First-principles data

Task: estimate the PET-MAD-S 1.6 (machine-learned potential) result for Rb2TeI6 (Fm-3m).
Answer: volume 44.8 Å³ per atom

Task: estimate the HISS result for CoPdNi4 (Cmmm) (+0.75% biaxial strain in the (001) plane) (remark: doubtful: it relaxed to a cell whose proportions differ from the given one's by over 8%).
Answer: volume 13.0 Å³ per atom